Simulation summary

[BSE on r2SCAN] monoclinic Cu2Nd4O7 (space group C2/m), element: O, site: O3: redshift of the first oxygen K-edge peak from the conduction band onset by the Bethe-Salpeter equation = 0.2 eV, O K-edge linear dichroism = 1.11 Mb